Calculated properties

Within Stillinger-Weber (force field), CdHgZn4Te6 in P3m1, trigonal (remark: without LO-TO splitting) is found to have a highest zone-center phonon of 273 cm⁻¹.
GaBP2 in P3m1, trigonal (under biaxial strain of -1.5% in the (0001) plane) was studied in HSE06 (remark: without LO-TO splitting), where its highest zone-center phonon equals 765 cm⁻¹.
Within r²SCAN, BeCdZn2S4 in R3m (remark: without LO-TO splitting) is found to have a highest zone-center phonon of 602 cm⁻¹.
YAg2 in I4/mmm, tetragonal was studied in HSE06 (remark: without LO-TO splitting), where its highest zone-center phonon equals 168 cm⁻¹.
Within PBEsol, HfNiP in P-6m2, hexagonal (under biaxial strain of +2.4% in the (0001) plane) (remark: without LO-TO splitting) is found to have a highest zone-center phonon of 400 cm⁻¹.
CrCuTe4 in P2/m (+1.5% biaxial strain in the (100) plane) was studied in r²SCAN (remark: without LO-TO splitting), where its highest zone-center phonon equals 229 cm⁻¹.
Within LDA+U, Cu3VSe3Te in R3m, rhombohedral (constrained to the Cu3VS3Te lattice) (remark: without LO-TO splitting) is found to have a highest zone-center phonon of 363 cm⁻¹.
Ni2GaSi in P4/mmm was studied in PBEsol (remark: without LO-TO splitting), where its highest zone-center phonon equals 340 cm⁻¹.
HfZrGe2O8 in Cm, monoclinic was studied in HSE06 (remark: without LO-TO splitting), where its highest zone-center phonon equals 805 cm⁻¹.
Within PET-MAD-S 1.6 (machine-learned potential), Ni2AuCd in P4/mmm (+1% uniaxial strain along [100], other dimensions held) (remark: without LO-TO splitting) is found to have a highest zone-center phonon of 219 cm⁻¹.
Within r²SCAN, Li8SF6 in R-3, rhombohedral (remark: without LO-TO splitting) is found to have a highest zone-center phonon of 589 cm⁻¹.
Within r²SCAN+D3(BJ), 3R-tantalum diselenide (under 6 GPa pressure) (remark: without LO-TO splitting) is found to have a highest zone-center phonon of 267 cm⁻¹.
Zr3TiO8 in P-43m, cubic ((001) biaxial strain, ε∥ = +1.6%, ε⊥ = 0) was studied in r²SCAN (remark: without LO-TO splitting), where its highest zone-center phonon equals 724 cm⁻¹.
Ge3Si3C2 in Pmm2, orthorhombic (under 3 GPa pressure) was studied in SevenNet-0 (machine-learned potential) (remark: doubtful: it relaxed to a cell whose proportions differ from the given one's by over 8%; without LO-TO splitting), where its highest zone-center phonon equals 714 cm⁻¹.
Within optB88-vdW, nickel trifluoride in Pm-3m, cubic (constrained to the TiF3 lattice) (remark: without LO-TO splitting) is found to have a highest zone-center phonon of 396 cm⁻¹.
Within r²SCAN, ZnIn2S2Se2 in P1, triclinic (under 6 GPa pressure) (remark: without LO-TO splitting) is found to have a highest zone-center phonon of 344 cm⁻¹.